DFT results

A Hf atom (bonded to 4 O, and to O of the surface) of intact adsorbed Hf(OMe)4 on Si(100)-(2×1), with one OH and one H on each dimer, and every OH on the same side of the row (coverage 0.85 per nm²) was studied in r²SCAN ΔSCF on r²SCAN+rVV10 geometries (remark: its lab check passed, but had no case like this; its calibration, in a metal, may not carry over; less sure for a transition metal in a compound), where its core-level Hf 4f7/2 binding energy (from the vacuum level of the adsorbate-free surface, calibrated to one measured line) equals 20.98 eV.
The added Co atom (originally bonded to 3 Co) carrying 1 CH3COO on Co(0001) with one atom added on the surface (1.31 nm² surface cell) was studied in r²SCAN+rVV10, where its Bader charge of the Co atom equals 0.40 e, its total Bader charge of the ligands equals -0.70 e, its outward displacement of the Co atom equals 0.06 Å, its length of the Co atom's shortest bond to the surface equals 2.21 Å and its number of the Co atom's remaining bonds to the surface equals 4.
Within r2SCAN meta-GGA, a Zn atom (neighbours O at 1.86, 1.94, 1.98 and 2.23 Å; nearest metal Zn at 2.79 Å; 2.59 Å from the defect) at interstitial H (charge +1; as a hydroxyl; nearest metals Zn at 2.4 Å, Zn at 2.6 Å, Zn at 2.6 Å, In at 2.7 Å and Zn at 2.8 Å) in indium zinc oxide (amorphous, 1 In per 2 Zn) (remark: not checked against measurements; a learned potential made the glass; without the cell's charged background, about 0.2 eV higher per unit of positive charge; with the core hole its sign may differ) is found to have an initial-state Zn 1s binding-energy shift (relative to its element's mean in the defect-free film) of 0.61 eV and an initial-state Zn 1s binding-energy shift (relative to the same atom without the defect) of 0.72 eV.
Within HISS, a peroxide defect formed by hole self-trapping (charge state +2) in amorphous In-Ga-Zn-O (In:Ga:Zn = 4:1:1) (within a few Å of a VBM O site, initial bond lengths: O–Zn 1.92 and 1.92 Å, O–In 2.04 Å) (remark: a learned potential made the glass; not checked against measurements, and a related check on crystals missed; a single hole may be bound too weakly; one site in one model; includes a lasting rearrangement of the glass) is found to have an effective correlation energy U of -0.78 eV.